| Formula | Space group | System | Method | Remark | ΔHf [eV atom⁻¹] | expt. |
|---|---|---|---|---|---|---|
| Li2TeO3 | Cmm2 | - | MACE-MPA-0+D3(BJ) (machine-learned potential) | - | -1.75 | - |
| NaAgB2C2 | P-3m1 | - | PET-OMat-S (machine-learned potential) | - | 0.16 | - |
| 15R-zinc monosulfide | - | - | PBE | - | -0.82 | ZnS (phase not stated): formation enthalpy -205.6 kJ/mol, or -1.065 eV/atom (298 K) |
| TiCrAlC | P3m1 | P3m1-ordered, unlike-pair fraction 33% | r²SCAN | doubtful: it includes the strain energy of another functional's geometry | -0.42 | - |
| Rb3K3Ag2O2 | P4mm | - | PBE+D4 | - | -0.48 | - |
| TaV2MoSe6 | R3 | - | r²SCAN | doubtful: it includes the strain energy of another functional's geometry | -0.73 | - |
| Au6HgSn | R-3m | - | LDA | doubtful: it includes the strain energy of another functional's geometry | 0.01 | - |
| LiRhZn2 | Fm-3m | - | PET-OMAD-S (machine-learned potential) | - | -0.38 | - |
| Zr2SiGe | Pmmm | - | PBE | - | -0.58 | - |
| Na2PdF6 | Fm-3m | - | SevenNet-0+D3(BJ) (machine-learned potential) | - | -1.91 | - |
| InAlN2 | Pna2_1 | - | PET-OMAD-S+D3(BJ) (machine-learned potential) | - | -0.81 | - |
| FeMoPBi | P3m1 | - | MACE-MPA-0 (machine-learned potential) | - | -0.01 | - |
| SnCd2Se2Te | P-3m1 | - | RPBE | doubtful: it includes the strain energy of another functional's geometry | -0.33 | - |
| Be4ReGa | F-43m | - | AM05 | - | -0.06 | - |
| CaZrO2Se | P4/mmm | - | SCAN | - | -2.79 | - |
| La2Ga2P2SbAs | Pmm2 | - | PBE | - | -0.46 | - |
| Pb4Sn3Te7 | C2/m | - | MACE-MPA-0 (machine-learned potential) | - | -0.38 | - |
| Bi2O3 | P42/mcm | - | LDA | - | -1.10 | Bi2O3 (P21/c): formation enthalpy -584 kJ/mol, or -1.21 eV/atom |
| Ta3V3N4 | P4mm | - | PBEsol | - | -1.09 | - |
| CuPt-type Ga2AsSb | - | - | PET-MAD-S 1.6 (machine-learned potential) | - | -0.31 | - |
| MoTaS4 | P-6m2 | - | rev-vdW-DF2 | - | -1.10 | - |
| InAuS | Cmme | - | LDA | - | 0.00 | - |
| WTa3Si4 | Pmm2 | - | PBEsol | doubtful: it includes the strain energy of another functional's geometry | -0.28 | - |
| MgCuClBr3 | - | two-dimensional (2D) nanosheet | PBEsol | - | -1.06 | - |